{"compound": "SiSn", "space_group": "Pmma", "system": "at 4 GPa", "method": "HSE", "volume [Å³ per atom]": 25.4}
{"compound": "Zr₂Al₃", "space_group": "P4/m", "method": "HSE", "volume [Å³ per atom]": 18.5}